DFT results

- amorphous SiO2 surface bearing 4.1 OH groups per nm², reaction O-H* + HfCp2Me2 → O-Hf(C5H5)2Me* + CH4 (HfCp2Me2 = bis(cyclopentadienyl)dimethylhafnium), 1.45 nm² surface unit cell, gas-phase pressure of 10 Pa: transition-state theory on r2SCAN+rVV10 (remark: not checked against measurements; one patch of a glass that a learned potential made; the slab has a lower form) Arrhenius-form activation energy for release of the gaseous product from the surface at 250 °C 0.05 eV, log10(A_des / s⁻¹) for the gaseous product at 250 °C 12.6, log10(k_des/s⁻¹) of the gaseous product at 250 °C 12.1
- amorphous Al2O3 surface bearing 7.2 OH groups per nm², reaction O-H* + Ru(EtCp)2 → O-Ru(EtCp)* + EtCpH (Ru(EtCp)2 = bis(ethylcyclopentadienyl)ruthenium) at a full inhibitor layer of (dimethylamino)trimethylsilane (bound by SiMe3(NMe2) + H* → SiC3H9* + C2H7N; 2.7 per nm²), less one molecule per cell,, 1.11 nm² surface unit cell, gas-phase pressure of 10 Pa: transition-state theory on optB88-vdW//r2SCAN+rVV10 (remark: not checked against measurements; one patch of a glass that a learned potential made; the slab has a lower form; with estimated vibrations) Arrhenius-form activation energy for release of the gaseous product from the surface at 250 °C 1.21 eV, log10(k_des/s⁻¹) of the gaseous product at 250 °C 8.5
- amorphous TiO2 surface bearing 4.1 OH groups per nm², reaction Ru(dmbd)(CO)3 → Ru(dmbd)(CO)2* + CO (Ru(dmbd)(CO)3 = tricarbonyl(2,3-dimethylbutadiene)ruthenium), 1.46 nm² surface unit cell, gas-phase pressure of 10 Pa: transition-state theory on r2SCAN+rVV10 (remark: not checked against measurements; one patch of a glass that a learned potential made; with estimated vibrations) Arrhenius-form activation energy for release of the gaseous product from the surface at 250 °C 0.26 eV, log10(A_des / s⁻¹) for the gaseous product at 250 °C 13.4, log10(k_des/s⁻¹) of the gaseous product at 250 °C 10.8
- amorphous Si3N4 with 4.3×10¹⁴ cm⁻² NH2 and 4.3×10¹⁴ cm⁻² NH, reaction NH2* + HCOOH → O2CH* + NH3, 1.16 nm² surface unit cell, gas-phase pressure of 10 Pa: transition-state theory on r2SCAN+rVV10 (remark: not checked against measurements; its edge-sharing tetrahedra may be unusually reactive; one patch of a glass that a learned potential made; the slab has a lower form) Arrhenius-form activation energy for release of the gaseous product from the surface at 250 °C 0.19 eV, log10(A_des / s⁻¹) for the gaseous product at 250 °C 14.8, log10(k_des/s⁻¹) of the gaseous product at 250 °C 12.9
- monoclinic HfO2(-111) hydroxylated to 2.3 OH/nm² at terminal sites and 2.3 OH/nm² at bridging sites, reaction O-H* + HfCl4 → O-HfCl3* + HCl, 1.31 nm² surface unit cell, gas-phase pressure of 10 Pa: transition-state theory on rev-vdW-DF2//r2SCAN+rVV10 (remark: not checked against measurements; with estimated vibrations) Arrhenius-form activation energy for release of the gaseous product from the surface at 250 °C 0.50 eV, log10(k_des/s⁻¹) of the gaseous product at 250 °C 11.6
- amorphous Ta2O5 with 4.7 OH per nm², reaction O-H* + Ru(EtCp)2 → O-Ru(EtCp)* + EtCpH (Ru(EtCp)2 = bis(ethylcyclopentadienyl)ruthenium) at a full inhibitor layer of trimethoxy(propyl)silane (bound by Si(nPr)(OMe)3 + H* → SiC5H13O2* + CH4O; 1.6 per nm²), less one molecule per cell,, 1.27 nm² cell, gas at 10 Pa: transition-state theory on r2SCAN+rVV10 (remark: not checked against measurements; one patch of a glass that a learned potential made; the slab has a lower form; with estimated vibrations) Arrhenius-form activation energy for release of the gaseous product from the surface at 250 °C 1.91 eV, log10(A_des / s⁻¹) for the gaseous product at 250 °C 19.6, log10(k_des/s⁻¹) of the gaseous product at 250 °C 1.3
- hydroxylated m-ZrO2(-111), bridging OH coverage 4.5 nm⁻², reaction C4H12NOSi* + H2O → C4H13NOSi + OH* at a full inhibitor layer of bis(dimethylamino)dimethylsilane (bound by SiMe2(NMe2)2 + H* → SiC4H12N* + C2H7N; 2.3 per nm²), 1.33 nm² surface unit cell, gas-phase pressure of 10 Pa: transition-state theory on ωB97M-V//r2SCAN+rVV10 (remark: r2SCAN+rVV10 missed its lab check on layers' densities and losses) Arrhenius-form activation energy for release of the gaseous product from the surface at 250 °C 1.41 eV, log10(k_des/s⁻¹) of the gaseous product at 250 °C 4.3
- Cu2O(100) with 5.6 bridging OH/nm² (model of native copper oxide), reaction Ru(tmm)(CO)3 → Ru(tmm)(CO)2* + CO (Ru(tmm)(CO)3 = tricarbonyl(trimethylenemethane)ruthenium) at a full inhibitor layer of aniline (bound by aniline + OH* → C6H6N* + H2O; 4.2 per nm²), less one molecule per cell,, 1.43 nm² surface unit cell, gas-phase pressure of 10 Pa: transition-state theory on r2SCAN+rVV10 (remark: not checked against measurements; with estimated vibrations) Arrhenius-form activation energy for release of the gaseous product from the surface at 250 °C 0.38 eV, log10(A_des / s⁻¹) for the gaseous product at 250 °C 15.8, log10(k_des/s⁻¹) of the gaseous product at 250 °C 12.1
- amorphous Si2N2O functionalized with NH2 at 1.7/nm², OH at 3.4/nm² and NH at 3.4/nm², reaction N-H* + BCl3 → N-BCl2* + HCl, 1.18 nm² surface unit cell, gas-phase pressure of 10 Pa: transition-state theory on r2SCAN+rVV10 (remark: not checked against measurements; its edge-sharing tetrahedra may be unusually reactive; one patch of a glass that a learned potential made; the adsorbed by-product has given its proton to another atom; the slab has a lower form; with estimated vibrations) Arrhenius-form activation energy for release of the gaseous product from the surface at 250 °C 0.55 eV, log10(A_des / s⁻¹) for the gaseous product at 250 °C 16.0, log10(k_des/s⁻¹) of the gaseous product at 250 °C 10.6